Calculated properties

Crystal, System, Method, Remark, Result
a 2-atom W cluster on α-cristobalite SiO2(101) with 4.9 Cl per nm², lowest flat-lying form, r2SCAN+rVV10, -, shortest W-W distance within the cluster 2.11 Å; shortest distance to a surface Cl atom 2.91 Å; net Bader charge on the cluster 0.10 e; net Hirshfeld spin moment on the cluster 0.1 μB; adhesion energy against the free cluster frozen in this shape (positive if bound) 0.66 eV
amorphous HfO2 with 6.7 OH per 100 Å² of surface, "reaction [C5H7O2]* + Hf(OtBu)4 → OtBu* + [C5H7O2]Hf(OtBu)3* (Hf(OtBu)4 = tetrakis(tert-butoxo)hafnium) at a full inhibitor layer of acetylacetone (enol) (bound by Hacac + OH* → C5H7O2* + H2O; 3.3 per nm²), less one molecule per cell,, in-plane cell area 1.19 nm²", ωB97M-V//r2SCAN+rVV10, not checked against measurements; an unconfirmed saddle; one patch of a glass that a learned potential made, transition-state energy (relative to the separated reactants) 0.80 eV
InGaZnO4 in the amorphous state, "In atom (with a share of the trapped electrons; neighbours O at 2.19, 2.25 and 2.28 Å; nearest metal In at 2.80 Å; 1.86 Å from the defect) at an O vacancy (charge 0; the missing O was bonded to 2 In and 1 Ga; nearest metals In at 1.9 Å, In at 1.9 Å, Ga at 3.0 Å, In at 3.1 Å and Ga at 3.5 Å)", LAK on r2SCAN geometries, "such values missed their lab check, which had only other elements; a learned potential made the glass", quadrupole coupling C_Q of ¹¹⁵In -329 MHz; field-gradient asymmetry η 0.24
bare Ru(0001), "reaction HfCpCl3 → Hf(C5H5)Cl2* + Cl* (HfCpCl3 = trichloro(cyclopentadienyl)hafnium), 1.01 nm² cell", optB88-vdW//r2SCAN+rVV10, not checked against measurements, reaction energy (from the separated reactants to the adsorbed products) -2.60 eV